ordered HfS1.5Te0.5 (Pm, No. 6) / r2SCAN+D3(BJ) / formation energy: -1.65 eV/atom
Nb2Ta2CN3 (P3m1) / DFT (r2SCAN) / formation energy: -0.98 eV/atom
Cd2SrBa2 (P-3m1, No. 164), lattice parameters set to Ba2SrIn2 values / HISS+SOC / density of states within about 0.2 eV of the Fermi level: 0.947 states/eV per atom
AgIn3Au2 (R3m, No. 160) / DFT (r2SCAN) / volume: 22.8 Å³/atom